Simulation summary

- hexagonal YGaO₃ (P6₃cm), (213̄0)-oriented surface: r2SCAN meta-GGA surface energy γ 1.02 J/m2
- Ga₄AlSb₅ (Imm2), temperature: 300: Boltzmann equation in PET-MAD, on a structure that the potential relaxed and DFT didn't relative coherence contribution to the lattice thermal conductivity at 300 K (BTE, machine-learned potential) 0.67 %, 4ph share of the total scattering rate of heat-carrying phonons at 300 K (phonon BTE with an ML potential) 19.7 %, Λ_50 at 300 K (phonon BTE, MLIP) 1080.2 nm, MLIP lattice thermal conductivity in the a direction at 300 K from the phonon BTE 39.54 W m⁻¹ K⁻¹, b-axis lattice thermal conductivity at 300 K (machine-learned interatomic potential, phonon BTE) 30.55 W m⁻¹ K⁻¹, κ_L along c at 300 K (MLIP-BTE) 36.29 W m⁻¹ K⁻¹
- Cu₃AsSe₃S (Cm), (201̄)-oriented surface: r2SCAN meta-GGA surface energy γ 0.31 J/m2
- pyrochlore Y₂Pt₂O₇: r2SCAN meta-GGA κ_ph,a (300 K, r2SCAN BTE) 21.02 W m⁻¹ K⁻¹, lattice thermal conductivity along the b axis at 300 K (BTE, r2SCAN) 21.02 W m⁻¹ K⁻¹, lattice contribution to the c-axis thermal conductivity at 300 K from Boltzmann transport theory at the r2SCAN level 21.02 W m⁻¹ K⁻¹, phonon MFP at 50% of cumulative κ_L at 300 K from the Boltzmann transport equation with r2SCAN 195.0 nm, isotopically pure average lattice thermal conductivity at 300 K (r2SCAN, BTE) 21.08 W m⁻¹ K⁻¹, 4ph scattering rate Γ_4ph normalised by the total rate for heat-carrying modes at 300 K (BTE with r2SCAN force constants) 3.3 %
- B2 CoGa, gap: HSE06: r2SCAN, with independent particles thickness for OD 3 at 193 nm 33 nm, n_film(193 nm) 3.05, extinction coefficient κ of the film at a wavelength of 193 nm 2.99
- cubic zirconium oxysulfide: r2SCAN meta-GGA κ_ph,a (300 K, r2SCAN BTE) 9.13 W m⁻¹ K⁻¹, lattice thermal conductivity along the b axis at 300 K (BTE, r2SCAN) 9.13 W m⁻¹ K⁻¹, lattice contribution to the c-axis thermal conductivity at 300 K from Boltzmann transport theory at the r2SCAN level 9.13 W m⁻¹ K⁻¹, phonon MFP at 50% of cumulative κ_L at 300 K from the Boltzmann transport equation with r2SCAN 35.6 nm, isotopically pure average lattice thermal conductivity at 300 K (r2SCAN, BTE) 9.37 W m⁻¹ K⁻¹, 4ph scattering rate Γ_4ph normalised by the total rate for heat-carrying modes at 300 K (BTE with r2SCAN force constants) 2.6 %
- Sc₂In₄O₉ (P3̄c1): r2SCANh, of the electrons alone, at long wavelengths birefringence Δn 0.056, refractive index 2.025
- MgZn4S5 (I-4): HSE06 hybrid DFT calculated E_g 3.59 eV
- dolomite (calcium magnesium carbonate): r2SCAN+rVV10 phonon thermal conductivity κ_ph in the direction where it is highest, from the Boltzmann equation with r2SCAN at 300 K 7.91 W m⁻¹ K⁻¹
- CuZr₄S₈ (P3m1): r2SCAN meta-GGA volume per atom 21.7 Å³/atom
- HfTi₂C (Cmmm): r2SCAN meta-GGA shear modulus 77 GPa, Young's modulus E 194 GPa
- WNiB₂ (Pnma): isotropic Eliashberg theory in r2SCAN isotropic Eliashberg T_c (r2SCAN) 0.0 K
- Ga₄Al₂O₉ (C2/m): r2SCAN with independent particles and HSE06's gap, at 589 nm Δn at 589 nm (for hν < direct E_g) 0.020, refractive index at 589 nm (for photon energies below the direct gap) 1.82
- Hf3ZrN (Pm): r2SCAN meta-GGA r2SCAN square-wire resistivity ρ (w = 8 nm, T = 300 K) 48.7 uOhm cm
- BaRh₂ (Fd3̄m): r2SCAN meta-GGA maximum local moment m_max 0.28 μ_B, saturation magnetic polarisation J_s 0.10 T, unsigned degree of spin polarisation at E_F 34 %, min(E_non-FM) − E_FM 9 meV per magnetic atom
- AlGeTe3 (P-31m): Boltzmann equation in r2SCAN+rVV10 relative coherence contribution to the lattice thermal conductivity at 300 K (BTE, r2SCAN) 3.85 %, ratio of κ_L in the most conductive direction to that in the least conductive at 300 K (Boltzmann transport, r²SCAN) 4.81, lattice thermal conductivity along the least conductive direction at 300 K (dispersion-corrected r2SCAN) 1.06 W m⁻¹ K⁻¹, r2SCAN+vdW average phonon linewidth-to-frequency ratio at 300 K 2.4 %, r2SCAN BTE lattice thermal conductivity at 300 K, averaged over x, y and z 3.75 W m⁻¹ K⁻¹
- β-bismuth trioxide: r2SCAN meta-GGA shear modulus 30 GPa, Young's modulus E 70 GPa; vs expt.: Bi2O3 (β (tetragonal)): Young's modulus 90 GPa (490 nm film on fused quartz, (021) oriented, nanoindentation)
- CaGe₄O₉ (C2): r2SCAN meta-GGA static dielectric constant 11.6
- Li2ZrN2 (P-3m1): G0W0 with the Bethe-Salpeter equation (from r2SCAN) energy of the lowest-lying direct excitonic state at the G₀W₀+BSE level 3.47 eV, calculated exciton binding energy E_b accounted for in the optical band gap 0.21 eV
- NaOCN (sodium cyanate) (R3m), (112̄0)-oriented surface: r2SCAN+rVV10 surface energy γ 0.33 J/m2
- ScHfSb (P4/nmm), wavelength: 775, thickness: 10: r2SCAN+rVV10, for the best-conducting or the mean polarisation (remark: above a zero of ε1 at 1.26 eV that is too damped to count) lowest plasmon energy ħω_p (highest-conductivity or averaged polarization) 16.93 eV
- Rh₇Pt₂ (C2/m): r2SCAN meta-GGA hyperbolic bandwidth 0.00 eV, chroma 3, L* 92, colour coordinate a* 0.00, b* value 3, smallest principal value of ħω_p 8.15 eV
- DyHg6 (P4/mmm): r2SCAN meta-GGA D_calc 13.07 g/cc, E_compound − E_competing phases 25 meV per atom, electronic density of states at the Fermi level N(E_F) 0.39 per eV per atom
- LaGaTeO₆ (P312), temperature: 300: r2SCAN meta-GGA lattice contribution to the c-axis thermal conductivity at 300 K from Boltzmann transport theory at the r2SCAN level 6.90 W m⁻¹ K⁻¹
- Sc₆N₅ (C2/m): r2SCAN with the coupling to phonons electronic specific heat coefficient γ calculated with r2SCAN 6.10 mJ/(mol K²)
- MnCo₂Ga₄ (P4/mmm): r2SCAN meta-GGA shear modulus 66 GPa, Young's modulus E 165 GPa
- MgMnSnO4 (Imma): r2SCAN+U maximum local moment m_max 4.09 μ_B, saturation magnetic polarisation J_s 0.00 T, min(E_non-FM) − E_FM -15.5 meV per magnetic atom
- YMoO3 (Pnma), (121) surface: r2SCAN meta-GGA ionization potential 3.45 eV
- Th2Se3 (R-3m): r2SCAN+rVV10 net spin moment 0.00 μB/atom
- Ca₄YO(BO₃)₃ (yttrium calcium oxoborate) (Cm), (010)-oriented surface: r2SCAN meta-GGA surface energy γ 2.22 J/m2
- Ca₃AgSn₃ (Imm2): phonons alone in r2SCAN, at 300 K electron MFP at 300 K from r²SCAN 4.8 nm
- GaGeO3 (P-31m): an optimally tuned hybrid (PBE-based, with a spin-orbit correction) calculated difference between the minimum direct gap and the fundamental gap with the optimally tuned hybrid functional 0.08 eV